DFT results

DFT-HSE06 predicts that TaGeSi (Fdd2) (on the lattice of MoGeSi) has a density of states within about 0.2 eV of the Fermi level of 0.248 states/eV per atom.
r2SCAN+D3(BJ) predicts that LaTi2Si2N (I4/mmm, No. 139) (at the lattice parameters of LaRu2Si2N) has a density of states within about 0.2 eV of the Fermi level of 0.979 states/eV per atom.
DFT-PBEsol predicts that TaCuAl2 (P4/mmm) (on the lattice of TaCuGa2) has a density of states within about 0.2 eV of the Fermi level of 0.259 states/eV per atom and a mean Fermi velocity of 6.412 10⁵ m/s.
DFT-PBEsol predicts that TaNi2 (Fd-3m) has a density of states within about 0.2 eV of the Fermi level of 1.408 states/eV per atom.
MS-B86bl gives Cu3Si (P63/mmc, No. 194) a density of states within about 0.2 eV of the Fermi level of 0.256 states/eV per atom and an energy relative to the I4/mmm structure of -9.53 meV/atom.
DFT-PBEsol gives TaMo5 (P2/m, No. 10) (-2% [100] uniaxial strain) (remark: doubtful: it relaxed to a cell whose proportions differ from the given one's by over 8%) a density of states within about 0.2 eV of the Fermi level of 0.504 states/eV per atom, an energy relative to the unstrained cell of 6.090 meV/atom and a uniaxial stress, positive in tension of -6.231 GPa.
AM05 predicts that Ti4MoPd (P4/mmm) has a density of states within about 0.2 eV of the Fermi level of 1.235 states/eV per atom.
DFT (LDA) predicts that AgCuZn2 (I-4m2, No. 119) has a density of states within about 0.2 eV of the Fermi level of 0.226 states/eV per atom and a mean Fermi velocity of 12.27 10⁵ m/s.